Calculated properties

* AP-stacked bilayer SnS2 along the sliding path from AbC AcB to AbC BaC, at -2% biaxial strain, sites lettered from the bottom, anions in capitals: optB86b-vdW (remark: not checked against measurements) peak interlayer shear stress 356 MPa